Simulation summary

[HSE] CdMnSSe (space group Pmm2), on the lattice of CdZnSSe: net magnetization = 1.25 Bohr magnetons per atom
[r2SCAN+D3(BJ)] C₁₄H₁₄Cl₂ZnN₂O (space group P-1, #2) (remark: doubtful): m_e* = 5.87 m0